Simulation summary

## Si(100)-(2×1), with one Br on each dimer atom, one impact of a neutral 50 eV Ar atom, incident at 30° from the normal, on a line that passes 1.79 Å from Br 2.1 Å above the top and 1.40 Å from Si at the top, slab at 0 K
r2SCAN+rVV10 on r2SCAN geometries results
remark: not checked against measurements; one trajectory, not a mean
lasting energy change (of the relaxed slab and whatever left it, at rest, over the untouched slab and the free projectile): 3.66 eV